Simulation summary

cubic perovskite BaNbO3(210) surface (Pm-3m) by r2SCAN+rVV10 → specific surface energy 1.71 J m⁻²
RuGe2(10-1) surface (C2/m) by r2SCAN → specific surface energy 1.11 J m⁻²